NaBr(110) on a CuInSe2(110) substrate by r2SCAN+rVV10 with HSE06 band edges → valence band lineup (NaBr measured from CuInSe2) -2.46 eV, conduction band lineup (NaBr measured from CuInSe2) 2.14 eV
SrHCl(101) on a Ge(100) substrate, coincidence cell 2 by r2SCAN+rVV10 with HSE06 band edges → valence band lineup (SrHCl measured from Ge) -3.63 eV, conduction band lineup (SrHCl measured from Ge) 0.736 eV
ZnO2H2(010) on a MoSe2(0001) substrate by r2SCAN+rVV10 with HSE06 band edges → valence band lineup (ZnO2H2 measured from MoSe2) -2.21 eV, conduction band lineup (ZnO2H2 measured from MoSe2) 1.31 eV
AlGaAs2(100) [zincblende (110)] on an orthorhombic perovskite BaTiO3(010) substrate by r2SCAN+rVV10 with HSE06 band edges → valence band lineup (AlGaAs2 measured from BaTiO3) 3.41 eV, conduction band lineup (AlGaAs2 measured from BaTiO3) 1.64 eV
Sb2Te2Se(0001) on a Sr2SnS4(100) substrate by r2SCAN+rVV10 with HSE06 band edges → valence band lineup (Sb2Te2Se measured from Sr2SnS4) 1.15 eV, conduction band lineup (Sb2Te2Se measured from Sr2SnS4) -2.23 eV
Fd-3m La2Zr2O7(110) on I4/mmm CsAuCl3(112) by r2SCAN+rVV10 with HSE06 band edges → valence band lineup (La2Zr2O7 measured from CsAuCl3) -0.338 eV, conduction band lineup (La2Zr2O7 measured from CsAuCl3) 4.37 eV
CsGeI3(11-20) on a BaSnO3(100) substrate, coincidence cell 3 by r2SCAN+rVV10 with HSE06 band edges → valence band lineup (CsGeI3 measured from BaSnO3) 1.96 eV, conduction band lineup (CsGeI3 measured from BaSnO3) 0.442 eV
P63mc ZnS(10-10) on I4/mcm RbN3(100) by r2SCAN+rVV10 with HSE06 band edges → valence band lineup (ZnS measured from RbN3) 0.453 eV, conduction band lineup (ZnS measured from RbN3) -1.66 eV
Sr3As4(110) on a ZrOS(100) substrate by r2SCAN+rVV10 with HSE06 band edges → valence band lineup (Sr3As4 measured from ZrOS) 1.38 eV, conduction band lineup (Sr3As4 measured from ZrOS) -0.971 eV
RbErS2(10-14) on a GaAs(110) substrate, coincidence cell 3 by r2SCAN+rVV10 with HSE06 band edges (remark: 4f levels left out) → valence band lineup (RbErS2 measured from GaAs) -1.30 eV, conduction band lineup (RbErS2 measured from GaAs) 0.556 eV
I4/mmm Sr4P2O(101) on Fm-3m Li2Te(111) by r2SCAN+rVV10 with HSE06 band edges → valence band lineup (Sr4P2O measured from Li2Te) 1.52 eV, conduction band lineup (Sr4P2O measured from Li2Te) 0.510 eV
CsBr(110) on a CsAu(110) substrate by r2SCAN+rVV10 with HSE06 band edges → valence band lineup (CsBr measured from CsAu) -2.43 eV, conduction band lineup (CsBr measured from CsAu) 2.07 eV
Pr2O2Te(102) on an AgScSe2(10-14) substrate by r2SCAN+rVV10 with HSE06 band edges (remark: 4f levels left out) → valence band lineup (Pr2O2Te measured from AgScSe2) 0.131 eV, conduction band lineup (Pr2O2Te measured from AgScSe2) 1.03 eV
CaO2(001) on a NaInSe2(11-20) substrate by r2SCAN+rVV10 with HSE06 band edges → valence band lineup (CaO2 measured from NaInSe2) -0.870 eV, conduction band lineup (CaO2 measured from NaInSe2) 2.46 eV
P63mc CdSe(10-10) on P-3m1 SrMg2Bi2(0001) by r2SCAN+rVV10 with HSE06 band edges → valence band lineup (CdSe measured from SrMg2Bi2) -1.41 eV, conduction band lineup (CdSe measured from SrMg2Bi2) -0.517 eV
Fm-3m NiO(100) on Pm-3m BaSnO3(100) by r2SCAN+rVV10 with HSE06 band edges → valence band lineup (NiO measured from BaSnO3) 1.33 eV, conduction band lineup (NiO measured from BaSnO3) 3.37 eV